DFT (PBEsol) run on NaLiCdTiO4 (space group I-4, #82) finished: static dielectric constant = 8.1
AM05 run on Tl2Au2Se3S (space group Amm2, #38) finished: density of states N(E) averaged over approximately EF ± 0.2 eV = 0.082 states/eV per atom
r2SCAN+rVV10 run on ZrGeO4 (space group I41/amd) (remark: doubtful: it includes the strain energy of another functional's geometry) finished: formation energy from the elements = -2.85 eV per atom
vdW-DF-cx run on hafnium(IV) silicate (HfSiO4) (space group I41/amd, #141) finished: calculated energy band gap = 5.26 eV [experiment: HfSiO4 (amorphous): band gap 6.0 eV]
DFT (PBEsol) run on rubidium platinum fluoride RbPtF6 (space group R-3m, #166) (remark: doubtful: the cell's symmetry or starting geometry may have kept it from a lower structure) finished: density of states N(E) averaged over approximately EF ± 0.2 eV = 1.522 states/eV per atom
BEEF-vdW run on Cu2SnSeTe2 (space group Cmc21, #36) finished: density of states N(E) averaged over approximately EF ± 0.4 eV = 0.308 states/eV per atom
DFT (PBEsol) run on lithium lanthanum yttrium selenide Li2LaYSe4 (space group P2/m, #10) finished: formation energy from the elements = -1.71 eV per atom
DFT (PBEsol) run on intermetallic Y3PdAg2 (space group P4/mmm, #123), at a pressure of 1.5 GPa finished: mean atomic volume = 21.8 Å³ per atom
SCAN+rVV10 run on double perovskite Ba2YSbO6 (space group Fm-3m, #225) finished: formation energy from the elements = -3.08 eV per atom
DFT-LDA run on cesium strontium phosphide CsSrP (space group R-3m, #166) finished: density of states N(E) averaged over approximately EF ± 0.2 eV = 0.497 states/eV per atom
WC run on NaLi2AgI4 (space group I-42m) finished: mean atomic volume = 35.1 Å³ per atom
DFT-LDA run on beryllium magnesium cadmium telluride BeMgCd2Te4 (space group P-42m, #111) (remark: doubtful: it includes the strain energy of another functional's geometry) finished: formation energy from the elements = -0.43 eV per atom
PET-OMat-S+D3(BJ) (machine-learned potential) run on Hg3Se2Te (space group C2, #5) finished: formation energy from the elements = -0.14 eV per atom
MACE-MPA-0 (machine-learned potential) run on HfZrMoNi (space group P4mm) finished: G_Hill = 55.05 GPa, modulus of elasticity (Hill average) = 146.1 GPa, stiffness matrix element C11 = 245.8 GPa, stiffness matrix element C12 = 104.2 GPa, stiffness matrix element C13 = 85.67 GPa, stiffness matrix element C33 = 227.0 GPa
MACE-MPA-0 (machine-learned potential) run on intermetallic CoPd7 (space group I4/mmm, #139) finished: stiffness matrix element C44 = 86.90 GPa, ν_VRH = 0.334, longitudinal acoustic velocity (polycrystalline average) = 4.546 km s⁻¹, polycrystalline transverse sound velocity = 2.270 km s⁻¹, elastic-constant Debye temperature TD = 307.4 K
DFT (PBEsol) run on intermetallic Na2Ag2Al (space group Immm, #71) finished: lowest zone-center optical phonon frequency (negative if imaginary) = 65.34 1/cm
r2SCAN+SOC run on hafnium gallium arsenide HfGaAs (space group P4/nmm, #129) finished: formation energy from the elements = -0.65 eV per atom
GW (G₀W₀@PBEsol) run on barium niobium oxide Ba2Nb2O7 (space group C2/m, #12), ε_[010] = -3%, uniaxial finished: calculated energy band gap = 5.73 eV
r2SCAN+SOC run on intermetallic Ca2AgAu5Ga4 (space group Immm, #71) finished: formation energy from the elements = -0.47 eV per atom
r2SCAN meta-GGA run on In4GaAsSb4 (space group Imm2, #44), at a pressure of 6 GPa (remark: without LO-TO splitting) finished: top zone-centre optical mode = 233 1/cm
vdW-DF3-opt1 run on InAl4P3As2 (space group I-4m2, #119) finished: calculated Eg (direct) = 1.225 eV
WC run on barium tin oxide BaSnO2 (space group Pmmn, #59) finished: hole eff. mass (directional harmonic avg.) = 1.689 m₀
HSE06 hybrid DFT run on β-MoGe2 (space group I4/mmm), +1.6% uniaxial strain along [001], other dimensions held finished: calculated energy band gap = 0.00 eV [experiment: unstrained MoGe2 (phase not stated): band gap 0 eV (metallic, no gap)]
HSEsol run on AlB2P2As (space group I-4m2, #119), under biaxial strain of +2% in the (001) plane finished: calculated Eg (direct) = 1.359 eV